DFT results

amorphous HfO2 with 6.7 OH/nm², Si3H8 adsorbed, simulation cell cross-section 1.19 nm² by r2SCAN+rVV10 (remark: one patch of a glass that a learned potential made) => shortest distance from the molecule's H to the surface's Hf 2.64 Å